First-principles data

When the F-decorated V_As near the interface between Al2O3 and cation-terminated In0.5Ga0.5As(001) (7.9 Å into the In0.5Ga0.5As from interface 1, its upper cation-terminated (001) face against Al2O3) is calculated with HSE06 (remark: one site in one model; this method missed its lab check), the isotropic In-115 hyperfine coupling of the atom with the most spin (charge state +1) is 1873.1 MHz.